First-principles data

According to r2SCAN, CoNi2Al2 (I4/mmm) has a length of lattice vector a of 2.796 Å, a cell parameter along the c axis of 14.40 Å, a density of 6.793 g/cc, an avg. NN distance rNN of 2.424 Å and a shortest interatomic contact of 2.417 Å.
According to r2SCAN, an As_Se center (site 2 of 3) in Pb3SnSSe3 (Pmm2) (1/12 substitution) (remark: doubtful: the cells may differ in a second way, such as a distortion that only some of them made, so their differences needn't come from the stated change) has a length of lattice vector a of 4.379 Å, a unit cell dimension b of 6.060 Å, a cell parameter along the c axis of 8.591 Å and an atomic volume change ΔΩ/Ω0 of -0.674 %.
According to r2SCAN, CdSnGePAs (P1) has a length of lattice vector a of 3.903 Å, a unit cell dimension b of 5.085 Å and a cell parameter along the c axis of 6.591 Å.
At the r2SCAN level, a Co_Ga center in corundum-type gallium(III) oxide (1/16 substitution) shows a length of lattice vector a of 4.973 Å, a cell parameter along the c axis of 13.41 Å, an average bond length at the dopant site (6 nearest neighbors) of 1.939 Å and an atomic volume change ΔΩ/Ω0 of -0.731 %.
According to r2SCAN, a Ti_Ge center in pyrite-type GeN2 (1/8 substitution) has a length of lattice vector a of 4.708 Å, an average bond length at the dopant site (6 nearest neighbors) of 2.051 Å and an atomic volume change ΔΩ/Ω0 of 1.887 %.
At the HSE06 level, Se substituting for I in a sheet of RhClI2 (1 in 16) shows a length of lattice vector a of 6.696 Å, a unit cell dimension b of 11.14 Å, a height difference Δz between the highest and lowest atoms of 3.157 Å, an average bond length at the dopant site (2 nearest neighbors) of 2.386 Å and a relative change in area per atom of -0.771 %.
At the r2SCAN level, a Zr_Ti center in P-Ti3AlC (1/24 substitution) shows a length of lattice vector a of 4.184 Å, an average bond length at the dopant site (2 nearest neighbors) of 2.194 Å and an atomic volume change ΔΩ/Ω0 of 1.223 %.
According to r2SCAN+D3(BJ), a C_Se center (site 2 of 2) in 4H(b)-tantalum diselenide (1/24 substitution) has a length of lattice vector a of 3.470 Å, a cell parameter along the c axis of 25.19 Å, an average bond length at the dopant site (3 nearest neighbors) of 2.094 Å and an atomic volume change ΔΩ/Ω0 of 0.082 %.
At the r2SCAN level, a Ni_Cu center in AgCu4Bi (F-43m) (1/16 substitution) shows a length of lattice vector a of 7.107 Å, an average bond length at the dopant site (6 nearest neighbors) of 2.526 Å and an atomic volume change ΔΩ/Ω0 of -0.519 %.
According to HSE06, a Te_Pb center (site 1 of 2) in lead(II,IV) oxide (Pbam) (8.33% Te doping) has a length of lattice vector a of 7.246 Å, a unit cell dimension b of 10.08 Å, a cell parameter along the c axis of 3.469 Å, an average bond length at the dopant site (6 nearest neighbors) of 2.290 Å and an atomic volume change ΔΩ/Ω0 of 3.662 %.
According to r2SCAN, an Ag_Pt center in PdPtSn (P-62m) (1/9 substitution) has a length of lattice vector a of 7.377 Å, a cell parameter along the c axis of 3.325 Å, an average bond length at the dopant site (12 nearest neighbors) of 2.948 Å and an atomic volume change ΔΩ/Ω0 of 0.155 %.
According to r2SCAN+D3(BJ), a Sb_Te center (site 2 of 2) in Pt2SSe2Te (Cm) (16.7% Sb doping) has a length of lattice vector a of 12.22 Å, a unit cell dimension b of 3.759 Å, a cell parameter along the c axis of 12.51 Å, an average bond length at the dopant site (3 nearest neighbors) of 2.646 Å and an atomic volume change ΔΩ/Ω0 of -1.136 %.